{"compound": "SnHfO₄", "space_group": "No. 65", "method": "GGA-PBE", "density ρ [g/cm^3]": 7.867, "mean distance to the closest neighbouring atom [angstrom]": 2.094, "lattice constant a [angstrom]": 6.848, "b lattice parameter [angstrom]": 6.900, "c-axis lattice parameter [angstrom]": 3.227, "minimum distance from Sn to any other atom [angstrom]": 2.099}